Simulation summary

| compound | space group | case | functional | remark | result |
|---|---|---|---|---|---|
| trigonal KLiCdSe2 | #156 | at the lattice parameters of KLiCdS2 | DFT-LDA | - | calculated smallest direct gap 1.140 eV |
| tetragonal InSn | #141 | - | r2SCAN+D3(BJ)-ATM | - | volume 26.4 Å³ per atom |
| Cd2GeSiAs4 | I-4 | - | DFT-LDA | without LO-TO splitting | highest zone-center phonon frequency 377 cm⁻¹ |
| tetragonal B2CS | #122 | - | DFT (PBEsol) | doubtful | static dielectric constant 9.3 |
| orthorhombic IrB | #71 | - | MGGAC | - | calculated band gap 0.00 eV |
| monoclinic GaAl3N3As | #6 | - | DFT (PBEsol) | - | volume 13.2 Å³ per atom |
| PbGe2S6 | Fdd2 | - | r2SCAN meta-GGA | - | hole mass (harmonic mean over directions) 1.341 m_e; shear modulus (Hill average) 8.34 GPa; Young's modulus (Hill average) 20.70 GPa; Poisson's ratio (Hill average) 0.241; longitudinal speed of sound in a polycrystal 2.631 km/s; transverse speed of sound in a polycrystal 1.536 km/s |
| monoclinic MgY2F8 | #12 | - | r2SCAN meta-GGA | - | lowest optical phonon at the zone centre (negative if imaginary) 113.3 cm⁻¹; mean electronic relative permittivity 2.256; long-wavelength refractive index (mean over directions) 1.502 |
| 3R-WS2 | R3m | +4.5% shear strain between [11-20] and [0001] | vdW-DF-cx | - | lowest optical phonon at the zone centre (negative if imaginary) 293.1 cm⁻¹ |
| PtNiIrAl3 | P4mm | - | DFT-LDA | - | calculated band gap 0.00 eV |
| monoclinic HfTaPdSi2 | #8 | - | HSE06 hybrid DFT | - | volume 15.7 Å³ per atom |
| CdMgSTe | Pmm2 | - | revPBE0 | - | calculated band gap 2.66 eV |